## tetragonal MgBeF4 in No. 141
HSE06 results
computed energy band gap: 10.26 eV

## monoclinic RbAlGe2O6 in No. 12
r2SCAN+rVV10 results
atomic volume: 14.1 Å3/atom